Computed values

We ran ωB97M-V/C-PCM//B3LYP-D4 with no outer waters on the electrode reaction [PtCl(OH)5]²⁻ + 2H⁺ + 2e⁻ ⇄ [PtCl(OH)3]²⁻ + 2H2O (aqueous) (remark: the same calculation in ωB97M-V/SMD missed its lab check) and found that its E°_red (vs. SHE) is 0.93 V.

We ran PBE0-D3(BJ)/SMD//B3LYP-D4 with 12 explicit outer waters on the aqueous reduction [TiF(OH)3(H2O)2] + H⁺ + e⁻ → [TiF(OH)2(H2O)3] (remark: the method's mean absolute error on like measurements is 0.19 V) and found that its E°_red (vs. SHE) is -0.10 V.

We ran ωB97M-V/SMD//B3LYP-D4 with 12 explicit outer waters on the aqueous half-reaction [V(NH3)(H2O)5]³⁺ + e⁻ ⇌ [V(NH3)(H2O)5]²⁺ (remark: the method's mean absolute error on like measurements is 0.19 V) and found that its E°_red (vs. SHE) is -0.01 V.

We ran PBE0-D3(BJ)/SMD//B3LYP-D4 with 12 explicit outer waters on the aqueous half-reaction [As(HPO4)(OH)4]⁻ + 2 e⁻ ⇌ [AsO(PO4)(OH)]³⁻ + 2 H2O (ligand, in any protonation state: phosphate) (remark: the method's mean absolute error on like measurements is 0.19 V) and found that its E°_red (vs. SHE) is 0.18 V.

When the aqueous half-reaction [CuF4(H2O)2]⁻ + e⁻ ⇌ [CuF4]²⁻ + 2 H2O is calculated with PBE0-D3(BJ)/SMD//B3LYP-D4 with no outer waters and a literature proton hydration energy (remark: the same calculation in ωB97M-V/SMD missed its lab check; the method's mean absolute error on like measurements is 0.38 V), the E°_red (vs. SHE) is 2.06 V.

When the aqueous half-reaction [PtCl2(OH)4]²⁻ + 2 H⁺ + 2 e⁻ ⇌ [PtCl2(OH)2]²⁻ + 2 H2O is calculated with PBE0-D3(BJ)/SMD//B3LYP-D4 with 12 explicit outer waters (remark: the method's mean absolute error on like measurements is 0.19 V), the E°_red (vs. SHE) is 1.03 V.

When the aqueous half-reaction [WF5(H2O)] + e⁻ ⇌ [WF5(H2O)]⁻ is calculated with r2SCAN-D4/SMD//B3LYP-D4 with no outer waters and a literature proton hydration energy (remark: the same calculation in ωB97M-V/SMD missed its lab check; the method's mean absolute error on like measurements is 0.26 V), the E°_red (vs. SHE) is -0.43 V.

When the reduction [TeO2F4]²⁻ + 2 H⁺ + 2 e⁻ = [TeOF4]²⁻ + H2O in aqueous solution is calculated with r2SCAN-D4/SMD//B3LYP-D4 with no outer waters (remark: the same calculation in ωB97M-V/SMD missed its lab check; the method's mean absolute error on like measurements is 0.26 V), the E°_red (vs. SHE) is 0.99 V.